Compound & System & Functional & Remark & Result \\
\hline
CH$_{3}$NH* decomposition to CH$_{3}$* and NH* over the N-terminated (10$\bar{1}$1) facet of epsilon-TaN & - & optB88-vdW//rev-vdW-DF2 & not checked against measurements & reaction energy E$_{rxn}$, non-interacting separate adsorbates -0.98 eV \\
the reaction BOC(CF3)(CHC(CF3)(O))* → hfac* + B* on Rh(211) & hfac: hexafluoroacetylacetonate & RPBE//rev-vdW-DF2 & not checked against measurements & reaction energy E$_{rxn}$, non-interacting separate adsorbates 0.56 eV \\
Nb(110) with its terrace covered by 3.3 F per nm² & etch step *NbF3 + *F → NbF4(g) (the Nb is an adatom, and takes F from the terrace), cell area 1.23 nm² & rev-vdW-DF2//r²SCAN+rVV10 & not checked against measurements; the initial surface has a lower form; the product is barely a minimum & reaction energy to the adsorbed products, before desorption 0.43 eV \\
reaction Mo(N(CH3)2)* + H* → Mo* + HN(CH3)2* on Si-terminated tetragonal MoSi2(112) & - & optB88-vdW//rev-vdW-DF2 & this method puts whole depositions too far uphill & reaction energy E$_{rxn}$, non-interacting separate adsorbates 0.73 eV \\
*MoO$_{2}$Br$_{2}$ → *MoOBr$_{2}$ + *O over Mo(321) & - & RPBE//rev-vdW-DF2 & this method puts whole depositions too far uphill; a pose with a barely broken bond is lower & reaction energy E$_{rxn}$, non-interacting separate adsorbates -0.27 eV \\
NH$_{2}$/NH-terminated β-Si$_{3}$N$_{4}$(0001) (6.0 and 6.0 nm⁻², respectively) & etch step (*N)2Si(OH)2 + H2O(g) → (*N)Si(OH)3 + *NH (H2O breaking the Si-N back bond; once the site has reacted with 1 H2O; the site also has a dative bond to *NH2), cell area 1.50 nm² & ωB97M-V//r²SCAN+rVV10 with a CCSD(T) cluster correction & not checked against measurements; other bonds change too & reaction energy relative to the separated reactants -1.40 eV \\
clean tungsten (110) surface & reaction Hf(NMe2)4 → C8H23HfN4* + H* (by C-H scission; Hf(NMe2)4 = tetrakis(dimethylamido)hafnium) at a full inhibitor layer of butanethiol (bound by BuSH → C4H9* + S* + ½ H2; 2.7 per nm²), less one molecule per cell,, supercell area of 1.48 nm² & r²SCAN+rVV10 & not checked against measurements & energy of the adsorbed products relative to the separated reactants -1.38 eV \\
bare Cu(111) & reaction [CH3S]* + HfCl4 → Cl* + [CH3S]HfCl3 at a full inhibitor layer of methanethiol (bound by MeSH → CH3S* + ½ H2; 6.1 per nm²), 1.48 nm² cell & optB88-vdW//r²SCAN+rVV10 & not checked against measurements; the separated products may be too high & ΔE$_{rxn}$ (separated reactants → separated products) 0.80 eV \\
α-cristobalite SiO$_{2}$(101) surface with a single-silanol density of 4.9 nm⁻² & reaction O-SiH(NMe2)2* + H2O → O-SiH(NMe2)(OH)* + HNMe2 (co-reactant's ligand exchange; following O-H* + SiH(NMe2)3 → O-SiH(NMe2)2* + HNMe2; the grafted Si is bonded to one O of the surface), surface supercell of 1.63 nm² & r²SCAN+rVV10 & not checked against measurements; other bonds change too; the by-product is still bonded & energy of reaction from isolated reactants to adsorbed products, before any product desorbs -0.44 eV; product desorption energy 0.00 eV \\
reaction Ru(acac)2(CO)* → Ru(acac)(CO)* + acac* on Ru(10-15) & acac: acetylacetonate & rev-vdW-DF2 & this method puts whole depositions too far uphill & reaction energy E$_{rxn}$, non-interacting separate adsorbates -0.91 eV \\
Ir(CH$_{2}$CCH$_{2}$)(CO)$_{3}$* → Ir(CO)$_{3}$* + CH$_{2}$CCH$_{2}$* on Si-terminated IrSi(011) (b < a < c) & - & r²SCAN+rVV10//rev-vdW-DF2 & this method puts whole depositions too far uphill & reaction energy E$_{rxn}$, non-interacting separate adsorbates -0.33 eV \\
elementary step cyclo[CH$_{2}$CH$_{2}$CH$_{2}$CH$_{2}$CH$_{2}$CH$_{2}$]* → cyclo[CH$_{2}$CH$_{2}$CH$_{2}$CH$_{2}$CH$_{2}$CH]* + H* over Si-terminated WSi$_{2}$(112) (tetragonal phase) & - & rev-vdW-DF2 & not checked against measurements & reaction energy E$_{rxn}$, non-interacting separate adsorbates -0.85 eV \\
monoclinic ZrO$_{2}$($\bar{1}$11), hydroxylated (4.5 bridging OH per nm²) & reaction O-[C4H12NSi]* + Zr(NMe2)4 → O-Zr(NMe2)3* + [C4H12NSi]NMe2* (Zr(NMe2)4 = tetrakis(dimethylamido)zirconium) at a full inhibitor layer of bis(dimethylamino)dimethylsilane (bound by SiMe2(NMe2)2 + H* → SiC4H12N* + C2H7N; 2.3 per nm²), less one molecule per cell,, supercell area of 1.33 nm² & optB88-vdW//r²SCAN+rVV10 & not checked against measurements; other bonds change too & energy of the adsorbed products relative to the separated reactants 0.23 eV \\
the reaction cyclo[CH2CH2CHCHCH]* → CpH* + H* on Al/Rh-terminated RhAl(110) & - & optB88-vdW//rev-vdW-DF2 & not checked against measurements & reaction energy E$_{rxn}$, non-interacting separate adsorbates -0.28 eV \\
*CH$_{2}$N → *HCN + *H on the Ni/Si-terminated NiSi(111) facet & - & optB88-vdW//rev-vdW-DF2 & not checked against measurements & reaction energy E$_{rxn}$, non-interacting separate adsorbates -0.04 eV \\
clean (100)-oriented TiN surface & reaction [CH3O]* + Hf(NMe2)4 → NMe2* + [CH3O]Hf(NMe2)3 (Hf(NMe2)4 = tetrakis(dimethylamido)hafnium) at a full inhibitor layer of trimethoxy(propyl)silane (bound by Si(nPr)(OMe)3 → SiC5H13O2* + CH3O*; 1.7 per nm²), supercell area of 1.78 nm² & optB88-vdW//r²SCAN+rVV10 & not checked against measurements; other bonds change too; the separated products may be too high & ΔE$_{rxn}$ (separated reactants → separated products) 0.67 eV \\
dissociation of adsorbed Al(N(CH$_{3}$)$_{2}$)3I into adsorbed Al(N(CH$_{3}$)$_{2}$)3 and I on Al-terminated Al$_{3}$Ta(110) & - & optB88-vdW//rev-vdW-DF2 & this method puts whole depositions too far uphill & reaction energy E$_{rxn}$, non-interacting separate adsorbates -0.53 eV \\
*AlH(CH$_{3}$)$_{2}$ → *Al(CH$_{3}$)$_{2}$ + *H on the Al/Sc-terminated Al$_{3}$Sc(111) facet & - & optB88-vdW//rev-vdW-DF2 & this method puts whole depositions too far uphill & reaction energy E$_{rxn}$, non-interacting separate adsorbates -0.31 eV \\
otherwise H-covered Si(110) & reaction SnH3* → SnH* + H2(g) (elimination from an adsorbed fragment; the group's H leaves with one of its own H atoms) at two bonded surface atoms (Si-SnH3 and Si-H), 1.25 nm² cell & RPBE//r²SCAN+rVV10 & not checked against measurements; the surface rearranged as it relaxed & ΔE to the non-interacting products (reaction energy) 0.28 eV; reaction energy to the adsorbed products, before desorption 0.30 eV; product desorption energy -0.02 eV \\
amorphous-phase MgSiO$_{3}$ & reaction Si-O + H2O → Si-OH + H-O of one molecule with one Si-O bond, breaking one 1.71 Å bond picked to give a low-energy product, where the target Si has 4 bonds to O and the outgoing O has 2 to Si and 1 to Mg, the breaking one meeting the others at 112° and 112° & r²SCAN+rVV10 & this method missed its lab check on reaction energies; a learned potential made the glass; other bonds change too; the search is unsure in glasses with a metal; counted from a lower form of the glass & E(product) − E(empty glass) − E(free molecule) -0.96 eV \\
clean Si(001)-(2×1) surface & reaction PH3(g) → PH2* + H* (dissociative adsorption; PH2 goes to the Si atom and H to the C atom) at the two atoms of one dimer (bare Si and bare C), surface supercell of 2.36 nm² & HSE06-D3(BJ)//r²SCAN+rVV10 & not checked against measurements & reaction energy from separated reactants to product -2.63 eV \\
SiCl$_{2}$CH$_{2}$CHCH$_{2}$(ads) → CH$_{2}$CHCH$_{2}$(ads) + SiCl$_{2}$(ads) on δ-Ni$_{2}$Si(100) with Ni termination, axes b < a < c & - & RPBE//rev-vdW-DF2 & not checked against measurements & reaction energy E$_{rxn}$, non-interacting separate adsorbates 0.29 eV \\
bare amorphous HfO2 & reaction Hf(NMe2)4 → Hf(NMe2)3* + NMe2* (dissociative adsorption), 1.19 nm² cell & HSE06-D3(BJ)//r²SCAN+rVV10 & not checked against measurements; one patch of a glass that a learned potential made & reaction energy ΔE (separated reactants → product) -3.33 eV; reaction energy (from the separated reactants to the product, at the best site found) -4.68 eV \\
*AlH(CH$_{3}$)$_{2}$Cl + *CoCl → *AlH(CH$_{3}$)Cl + *Co(CH$_{3}$)Cl on the mixed Al/Co-terminated CoAl(110) surface & - & r²SCAN+rVV10//rev-vdW-DF2 & this method puts whole depositions too far uphill; the energy of spin polarization is rev-vdW-DF2's; the program warned about an electronic state; the slab's lower magnetic state isn't used & reaction energy E$_{rxn}$, non-interacting separate adsorbates -0.50 eV \\